Computed values

Crystal; Case; Theory; Remark; log10 of the attempt frequency in s⁻¹ at 25 °C, including the zero-point energy factor; Common logarithm of the rate constant in s⁻¹ at T = 400 °C, given a molecule neighboring the bond; log10 of the attempt frequency in s⁻¹ at 400 °C, including the zero-point energy factor; Common logarithm of the rate constant in s⁻¹ at T = 900 °C, given a molecule neighboring the bond; log10 of the attempt frequency in s⁻¹ at 900 °C, including the zero-point energy factor
amorphous hydrogenated silicon carbonitride (a-SiCN:H) containing 39 at.% hydrogen (Si₃₆N₂₂C₂₈H₅₄ model); reaction Si-N + HBr → Si-Br + H-N of one molecule with one Si-N bond, single representative site, d(Si–N) = 1.77 Å, attacked Si coordination: 3 N + 1 C, leaving N coordination: 3 Si, ∠Si–N–Si = 118° and 122° to the breaking bond; transition-state theory on r2SCAN+rVV10; "not checked against measurements; the glass is a bond-switching model; the highest of 2 saddles; the molecule is no longer intact at the start; rough, as the saddle's unstable mode wasn't resolved; no tunnelling or back reaction"; 12.7; 6.3; 12.7; 9.0; 12.7